First-principles data

Task: estimate the HSE06-D3(BJ)//r²SCAN+rVV10 result for the ligand transfer F* + B(CH3)3 → CH3* + BF(CH3)2, which hands CH3 to a top Ga atom (originally bonded to 5 F) on GaF3(01-12) (5-fold-coordinated site) (in-plane supercell area: 2.01 nm2) (remark: r2SCAN+rVV10 missed its lab check on barriers; a lower path may exist; a more strongly bound state lies off this path).
Answer: overall barrier including desorption (largest rise from any state to a later one) 0.98 eV

Q: What does RPBE give for cubic BAs in F-43m (under uniaxial strain perpendicular to (100), in-plane lattice parameters fixed)?
A: The Cauchy stress at 1.2% tensile strain is 3.06 GPa, the Cauchy stress at 3% tensile strain is 7.45 GPa, the Cauchy stress at 6% tensile strain is 14.3 GPa, the Cauchy stress at 9% tensile strain is 20.6 GPa, the Cauchy stress at 12% tensile strain is 26.2 GPa and the Cauchy stress at 15% tensile strain is 31.2 GPa.

Task: estimate the r²SCAN+rVV10 result for the etch step *GaF2 + HCl(g) → *GaF2-Cl + H (on 1 O) (HCl splitting its H-Cl bond) on beta-Ga2O3(010) bearing 2.9 terminal F/nm² and 8.7 bridging F/nm² after fluorination (at a site with one Ga that starts bonded to F at 1.75, F at 1.99, O at 1.87, O at 1.87 and O at 2.05 Å, 1.37 nm² cell) (remark: the surface is metastable, as it has a lower form; charges from the smooth valence density).
Answer: total QTAIM charge of the gas-derived atoms at the transition state 0.02 e and sum of the Bader charges of the atoms from the gas phase (products adsorbed) 0.10 e

Task: estimate the HSE06 ΔSCF on r²SCAN+rVV10 geometries result for a Si atom (bonded to 3 O and C) of intact adsorbed (3-aminopropyl)triethoxysilane on amorphous SiO2 with 4.1 F per nm² (coverage 0.69 per nm²) (remark: not checked against measurements; one small patch, and a learned potential made the glass; the surface is metastable, as it has a lower form).
Answer: core-level Si 2p3/2 binding-energy shift (relative to Si bonded to 3 O and C in gaseous APTES) 0.73 eV